compound; case; functional; bulk modulus K [GPa]; experiment
AlN; at the lattice parameters of GaN; PET-MAD-S 1.6 (machine-learned potential); 144; unstrained AlN (wurtzite, P63mc): bulk modulus 220 GPa